Computed values

[DFT (PBEsol)] ZrGe3Si2N8 (C2) (remark: doubtful): hole effective mass (harmonic mean over directions) = 1.523 mₑ
[DFT (PBEsol)] MgCdZn2O4 (P3m1, No. 156), +1.5% biaxial strain in the (0001) plane, other dimensions held: hole effective mass (harmonic mean over directions) = 0.473 mₑ, E_strained − E_unstrained = 4.450 meV/atom, average in-plane stress (tensile positive) = 3.762 GPa
[GLLB-SC] ordered Mo0.75W0.25S2 (Pmm2, No. 25): hole effective mass (harmonic mean over directions) = 0.687 mₑ
[mBJ] HfSnGe2O8 (Cmm2), -1.2% biaxial strain in the (010) plane: hole effective mass (harmonic mean over directions) = 2.086 mₑ
[rSCAN] BaPbHfZrO6 (Pmmm, No. 47), +1% uniaxial strain along [010] (remark: doubtful): hole effective mass (harmonic mean over directions) = 1.665 mₑ
[BLYP] ordered Mg0.75Cd0.25O (Pm-3m, No. 221), +2% biaxial strain in the (001) plane: hole effective mass (harmonic mean over directions) = 0.664 mₑ, E_strained − E_unstrained = 5.886 meV/atom, average in-plane stress (tensile positive) = 4.096 GPa
[DFT (PBE)] La3NbO7 (Cmcm, No. 63), -4.5% uniaxial strain along [100] (remark: doubtful): hole effective mass (harmonic mean over directions) = 0.929 mₑ
[PBEsol+D3] PbHgSe2, two-dimensional crystal: hole effective mass (harmonic mean over directions) = 0.158 mₑ